Within r²SCAN, a Ga atom (bonded to 4 O; 3.77 Å from the defect) at an O vacancy (charge +2; the missing O was bonded to 1 In, 1 Ga and 1 Zn; nearest metals Ga at 2.0 Å, Zn at 2.1 Å, In at 2.3 Å, Ga at 2.6 Å and Ga at 3.3 Å) in low-density amorphous InGaZnO4 (5.53 g/cm³) (remark: not checked against measurements; a learned potential made the glass; includes a lasting rearrangement of the glass; without the cell's charged background, about 0.2 eV higher per unit of positive charge; with the core hole its sign may differ) is found to have an initial-state Ga 1s binding-energy shift (relative to its element's mean in the defect-free film) of 0.35 eV and an initial-state Ga 1s binding-energy shift (relative to the same atom without the defect) of 0.00 eV.